{"formula": "TiSnSe4", "sg": "C2/m", "case": "sheet, 1 layer", "xc": "PBE+D3(BJ)", "average distance from each atom to its closest neighbor [Å]": 2.600, "separation of the outermost nuclei along the surface normal [Å]": 3.182, "unit-cell parameter a [Å]": 3.598, "cell length b [Å]": 6.538}
{"formula": "Ti3Pb", "sg": "P63/mmc", "case": "(0001) surface, 9.5 Å film", "xc": "r2SCAN+rVV10", "work function [eV]": 4.32}
{"formula": "baddeleyite-type TaNO(001) slab", "case": "thickness t = 10.1 Å", "xc": "DFT-LDA", "surface energy γ [J/m²]": 2.17}
{"formula": "orthorhombic IrRuO4(010) slab", "sg": "Cmmm, no. 65", "case": "thickness t = 12.6 Å", "xc": "SevenNet-0 (machine-learned potential)", "surface energy γ [J/m²]": 0.98}
{"formula": "monoclinic AlSc5N6", "sg": "C2/m, no. 12", "case": "Ti_Sc (site 1 of 3), substituted fraction x = 1/10", "xc": "GGA-PBEsol", "energy of substitution [eV]": 0.02}
{"formula": "cubic Ag7Li", "sg": "Fm-3m, no. 225", "case": "Cu_Ag (next to 12 Ag), substituted fraction x = 1/28", "xc": "DFT-LDA", "unit-cell parameter a [Å]": 7.928, "avg. dopant–NN distance (12 neighbors) [Å]": 2.765, "change in average atomic volume [%]": -1.118}
{"formula": "hexagonal MoWSe4", "sg": "P-6m2, no. 187", "case": "Se_W⁰, supercell size: 24 atoms", "xc": "DFT-LDA", "M_tot per cell [μB]": 0.001, "maximum spin magnetic moment on a single atom [μB]": 0.000}
{"formula": "hexagonal SnMg3", "sg": "P6_3/mmc, no. 194", "xc": "GGA-PBE", "remark": "doubtful: it includes the strain energy of another functional's geometry", "formation energy [eV atom⁻¹]": -0.09}